r2SCAN ΔSCF on r2SCAN+rVV10 geometries run on clean W(110) surface, Ti atom (bonded to 4 N) of intact adsorbed Ti(NMe2)4, adsorbate coverage of 0.88 per nm² (remark: its lab check passed, but had no case like this; its calibration, in a metal, may not carry over; at best metastable, as a reacted form is lower; less sure for a transition metal in a compound) finished: BE(Ti 2p3/2) relative to the Fermi edge with single-line experimental calibration = 454.77 eV